Calculated properties

cubic Fr2AgGaF6 (francium silver gallium fluoride) [Fm-3m, cubic] | GGA-PBEsol | arithmetic mean of the Voigt and Reuss shear moduli: 8.97 GPa | VRH Young's modulus: 25.34 GPa | stiffness matrix element C11: 53.11 GPa | stiffness matrix element C12: 46.37 GPa | stiffness matrix element C44: 16.84 GPa
GeSiO4 [Cmmm] | GGA-PBEsol | arithmetic mean of the Voigt and Reuss shear moduli: 167.0 GPa | VRH Young's modulus: 413.4 GPa | Hill-averaged Poisson ratio: 0.237 | polycrystalline longitudinal sound velocity: 9.580 km s⁻¹ | transverse elastic wave velocity in the polycrystal: 5.621 km s⁻¹